DFT results

crystal & space group & case & functional & remark & result \\
\hline
4H-SiC & P63mc & S on C's site next to a vacancy of C, 4H polytype, charge 0, on the C site with 4 Si at 1.88 to 1.90 Å, atom: S with 4 Si at 2.15 to 2.45 Å, part of the defect & HSE06 ΔSCF on r²SCAN geometries & such values missed their lab check, which had only other elements & S 2p binding energy minus that of sulfur substituting for carbon in charge state +2 -1.48 eV \\
c-BN & - & defect pair of a sulfur atom occupying a nitrogen lattice site and a silicon atom occupying a boron lattice site, charge 0, atom: S with 3 B at 1.78 to 1.79 Å and 1 Si at 2.12 Å, part of the defect & r²SCAN ΔSCF & such values missed their lab check, which had only other elements & S 2p binding energy minus that of sulfur substituting for nitrogen in charge state +1 -1.26 eV; initial-state contribution to the S 2p core-level shift relative to substitutional S on the N site in charge state +1 -1.23 eV; final-state component of the S 2p CLS (vs. S_N with q = +1) -0.03 eV \\